First-principles data

crystal; space group; case; functional; remark; result
Zn2Pt2IrNiTa2; C222, no. 21; -1.6% biaxial strain in the (001) plane; r2SCAN; -; lowest zone-centre optic mode frequency (negative when imaginary) 74.77 1/cm
Rb3TeF; Pm-3m, no. 221; -; r2SCAN; -; ε(0) 9
AgZrGe2; P4/nmm, no. 129; -; r2SCAN+D3(BJ)+SOC; -; atomic volume 18 A^3/atom
K2Cs2SSe; R3m, no. 160; -; PBEsol; -; ε(0) 7
Sn2AgNi2; P3m1, no. 156; -; SCAN+rVV10; doubtful: it includes the strain energy of another functional's geometry; heat of formation -0.1 eV per atom
ordered Mg0.25Cd0.75S; R3m, no. 160; -; PET-OMAD-S (machine-learned potential); -; lowest zone-centre optic mode frequency (negative when imaginary) 33.19 1/cm
Ag3Si; P63/mmc; -; r2SCAN; -; theoretical E_gap 0.0 eV
Al3Rh2Mn; P4/mmm, no. 123; +0.75% biaxial strain in the (001) plane; LDA (VWN); -; theoretical E_gap 0.0 eV